{"formula": "Rb2ZrBrCl5", "sg": "I4mm", "xc": "SevenNet-0 (machine-learned potential)", "Γ-point frequency of the computational cell's topmost phonon branch [1/cm]": 301.7, "ΔE_mix vs. Fm-3m Rb2ZrBr6 and Fm-3m Rb2ZrCl6 [meV per atom]": -0.166}
{"formula": "Cu2ICl", "sg": "P-4m2", "xc": "DFT-LDA", "Γ-point frequency of the computational cell's topmost phonon branch [1/cm]": 238.8}
{"formula": "Ti4HF7", "sg": "P-43m", "xc": "SevenNet-0 (machine-learned potential)", "Γ-point frequency of the computational cell's topmost phonon branch [1/cm]": 964.4, "ΔE_mix vs. Fm-3m TiH2 and Fm-3m TiF2 [meV per atom]": 80.60}
{"formula": "SnGeTa2O6", "sg": "C2", "xc": "GGA-PBEsol", "Γ-point frequency of the computational cell's topmost phonon branch [1/cm]": 783.6}
{"formula": "ordered Sn0.5Ge1.5O3", "sg": "R3", "xc": "rev-vdW-DF2", "Γ-point frequency of the computational cell's topmost phonon branch [1/cm]": 623.6, "50th-percentile optical transition energy [eV]": 6.778, "ΔE_mix vs. R-3 Sn2O3 and R-3 Ge2O3 [meV per atom]": 58.17, "hole effective mass (harmonic mean over directions) [m₀]": 1.197}
{"formula": "ZrTi3N4H4", "sg": "I4mm", "xc": "GGA-PBEsol", "Γ-point frequency of the computational cell's topmost phonon branch [1/cm]": 1093}
{"formula": "ordered Ba0.5Sr0.5S6", "sg": "C2", "xc": "MACE-MPA-0 (machine-learned potential)", "Γ-point frequency of the computational cell's topmost phonon branch [1/cm]": 432.8, "ΔE_mix vs. C2/c BaS6 and C2/c SrS6 [meV per atom]": 1.623}
{"formula": "K2Hf2Br5Cl", "sg": "Amm2", "xc": "MACE-MPA-0 (machine-learned potential)", "Γ-point frequency of the computational cell's topmost phonon branch [1/cm]": 183.8}
{"formula": "FeCo4Si3 (iron cobalt silicide)", "sg": "Cmmm", "xc": "GGA-PBEsol", "Γ-point frequency of the computational cell's topmost phonon branch [1/cm]": 465.5, "VRH Poisson's ratio": 0.279, "longitudinal wave speed c_L in a polycrystal [km/s]": 7.365, "polycrystalline transverse sound velocity [km/s]": 4.075, "θ_D from the mean sound velocity [K]": 620.9}
{"formula": "Ba2SnPbOs2O12", "sg": "C2", "xc": "SevenNet-0 (machine-learned potential)", "Γ-point frequency of the computational cell's topmost phonon branch [1/cm]": 714.0, "ΔE_mix vs. P312 BaPbOsO6 and P312 BaSnOsO6 [meV per atom]": -1.638}
{"formula": "Sr2ZrTaO6 (strontium zirconium tantalum oxide)", "sg": "Fm-3m", "xc": "SG4", "Γ-point frequency of the computational cell's topmost phonon branch [1/cm]": 820.2, "VRH Poisson's ratio": 0.300, "longitudinal wave speed c_L in a polycrystal [km/s]": 6.582, "polycrystalline transverse sound velocity [km/s]": 3.516, "θ_D from the mean sound velocity [K]": 490.2}
{"formula": "Mo3Ga3B", "sg": "Imm2", "xc": "SevenNet-0 (machine-learned potential)", "remark": "doubtful: it relaxed to a cell whose proportions differ from the given one's by over 8%", "Γ-point frequency of the computational cell's topmost phonon branch [1/cm]": 558.3, "ΔE_mix vs. Immm Mo3B4 and Immm Mo3Ga4 [meV per atom]": 220.1}
{"formula": "Zn2In4Se7S", "sg": "Pm", "xc": "MACE-MPA-0+D3(BJ) (machine-learned potential)", "Γ-point frequency of the computational cell's topmost phonon branch [1/cm]": 265.1, "ΔE_mix vs. R3m ZnIn2S4 and R3m ZnIn2Se4 [meV per atom]": 2.412}
{"formula": "ordered Mg0.5Cd2.5Ga", "sg": "Amm2", "xc": "PET-OMat-S (machine-learned potential)", "remark": "doubtful: it relaxed to a cell whose proportions differ from the given one's by over 8%", "Γ-point frequency of the computational cell's topmost phonon branch [1/cm]": 166.3, "ΔE_mix vs. Cmcm Mg3Ga and Cmcm Cd3Ga [meV per atom]": -13.34}
{"formula": "Cs2ClF", "sg": "P4/mmm", "xc": "DFT-LDA", "Γ-point frequency of the computational cell's topmost phonon branch [1/cm]": 169.6}
{"formula": "Cs2AgBiI4Br2", "sg": "I4/mmm", "xc": "PET-MAD-S 1.6 (machine-learned potential)", "Γ-point frequency of the computational cell's topmost phonon branch [1/cm]": 147.0}